Simulation summary

## ZrZn2F8 (No. 12), (001) face, 4.3 Å film
r2SCAN meta-GGA results
ionization potential: 8.66 eV

## ZnBeMgTe3 (No. 156), (11-20) face, 10.6 Å film
HSE06 hybrid DFT results
ionization potential: 5.89 eV

## In2Ga3PAs4 (Imm2), (100) surface, 8.2 Å film
DFT-LDA results
ionization potential: 5.13 eV

## KCs2I3, film with its surfaces parallel to the (11-20) planes, about 10 Å thick ({110} on the underlying cubic axes), with Na for the outermost Cs
HSEsol results
ionization potential: 6.10 eV

## K2NiO2 (I4/mmm), (110) surface, 5.5 Å film
HSE06 hybrid DFT results
ionization potential: 5.11 eV

## Cd4S3Te (No. 160), (11-20) face, 6.3 Å film
BLYP+D3 results
ionization potential: 5.19 eV

## Sr2CdAs2 (Cmc21), (100) surface, 4.4 Å film
HSE06 hybrid DFT results
ionization potential: 3.43 eV

## HgAg2GeS3Te (No. 8), (010) face, 12.0 Å film
r2SCAN meta-GGA results
ionization potential: 5.90 eV

## CoSeBr (No. 12), 2D slab, 4 layers
DFT-LDA results
ionization potential: 5.15 eV

## Al2AsSb (Pmc21), (010) surface, 7.2 Å film
DFT-LDA results
ionization potential: 4.96 eV

## CdF2 (P42/mnm), (110) surface, 14.5 Å film
DFT (PBEsol) results
ionization potential: 8.09 eV
lab value: CdF2 (Fm-3m): ionisation energy 11.7 eV (photoemission threshold, UPS)

## AuBaSbSe3 (No. 11), (010) face, 8.1 Å film
HISS+SOC results
remark: doubtful: this k-mesh is coarse for a metal
ionization potential: 5.55 eV

## MgTeMoO6 (No. 18), 2D slab, 2 layers
HSE06 hybrid DFT results
ionization potential: 8.77 eV

## K2CuNbSe4 (Fddd), (010) surface, 16.7 Å film
HISS results
ionization potential: 5.51 eV

## SnPb3Se3Te (No. 99), (110) face, 9.4 Å film
WC results
ionization potential: 4.14 eV

## Na2ZrSe3 (C2/m), (010) surface, 6.0 Å film
DFT (PBEsol) results
ionization potential: 5.52 eV